Calculated properties

Crystal & Symmetry & Case & Functional & Remark & Minimum first-shell coordination distance d$_{min}$ of Nd [Å] \\
\hline
Cu1 Nd1 Ni4 & Cmmm & +0.75% biaxial strain in the (001) plane & DFT-PBEsol & doubtful: the cells may be in different spin or electronic states, so their differences needn't come from the stated change & 2.787 \\